Computed values

ruthenium monosilicide [Pm-3m, cubic], vacancy-assisted sodium migration, replacing ruthenium, with a ruthenium-site vacancy as its partner by DFT (r2SCAN) -> Q<sub>Bader</sub>(Na), lowest-energy state 0.75 e, Na magnetic moment in the lowest-energy configuration 0 Bohr magnetons, relaxation volume in the lowest-energy state -0.3 Å^3, closest Na-Si contact in the lowest-energy structure 2.59 angstrom, closest Na-Ru contact in the lowest-energy structure 2.91 angstrom
niobium trialuminide [I4/mmm, tetragonal], vacancy-assisted sodium migration, replacing aluminum, with an aluminum-site vacancy as its partner by DFT (r2SCAN) -> Bader charge on Na at the saddle point 0.71 e, μ(Na) at the transition state 0 Bohr magnetons, transition-state relaxation volume 7.2 Å^3, minimum Na-Al distance at the transition state 2.73 angstrom, minimum Na-Nb distance at the transition state 2.89 angstrom
dipalladium silicide [P-62m, hexagonal], vacancy-assisted sodium migration, replacing palladium, with a palladium-site vacancy as its partner by DFT (r2SCAN) -> Q<sub>Bader</sub>(Na), lowest-energy state 0.79 e, Na magnetic moment in the lowest-energy configuration 0 Bohr magnetons, relaxation volume in the lowest-energy state -1.6 Å^3, closest Na-Pd contact in the lowest-energy structure 2.80 angstrom, closest Na-Si contact in the lowest-energy structure 2.83 angstrom
interstitially incorporated Na in amorphous Ru<sub>72</sub>B<sub>28</sub>, relaxed from the largest voids, site-averaged by DFT (r2SCAN) (remark: a learned potential made the glass) -> Q<sub>B</sub>(Na), relaxed site 0.76 e, volume of the Bader basin of Na at its resting site 6.6 Å^3, magnetic moment on Na at its relaxed site 0 Bohr magnetons, d<sub>NN</sub> of Na at its relaxed site 2.47 angstrom
rhodium aluminide [Pm-3m, cubic], vacancy-assisted sodium migration, replacing aluminum, with an aluminum-site vacancy as its partner by DFT (r2SCAN) -> Q<sub>Bader</sub>(Na), lowest-energy state 0.75 e, Na magnetic moment in the lowest-energy configuration 0 Bohr magnetons, relaxation volume in the lowest-energy state -3.3 Å^3, closest Na-Rh contact in the lowest-energy structure 2.66 angstrom, closest Na-Al contact in the lowest-energy structure 2.95 angstrom